Computed values

At the r2SCAN+D3(BJ) level, HfTiBr6 [P-31m] (+4.5% biaxial strain in the (11-20) plane) shows a unit-cell edge length a of 6.874 Å, a cell parameter along the c axis of 6.353 Å, a ρ_calc of 4.648 g/cm3, a mean nearest-neighbor separation of 2.620 Å, a smallest first-neighbour distance of titanium of 2.637 Å and a distance from Ti to its farthest first-shell neighbor of 2.666 Å. According to r²SCAN, orthorhombic Pd5Co [Cmmm] has a unit-cell edge length a of 3.850 Å, a b-axis length of 11.63 Å, a cell parameter along the c axis of 3.880 Å, a ρ_calc of 11.30 g/cm3, a mean nearest-neighbor separation of 2.699 Å and a smallest first-neighbour distance of cobalt of 2.692 Å.